bare (111) face of Cu, one impact of a neutral 5 eV F atom, incidence along the surface normal, lateral distance 0.71 Å to one Cu at the top and 1.90 Å to another Cu at the top, slab temperature 0 K by r2SCAN molecular dynamics (remark: the total energy wasn't well conserved; one trajectory, not a mean) → highest single-atom copper recoil energy in the target 3.69 eV